Calculated properties

[r2SCAN meta-GGA] indium phosphide (InP), point defect Cr_In, charge-neutral, N↑ − N↓ = 3 (remark: rough, as its electronic state depends on the k-points): nearest-neighbor Cr–P distance (3 P atoms) = 2.39 Å, radial force constant kr between Cr and each of its 3 nearest P neighbours = 5.7 eV/Å², Cr–P distance (4th nearest P atom) = 2.41 Å, k_stretch(Cr–P) for the 4th nearest P = 5.1 eV/Å²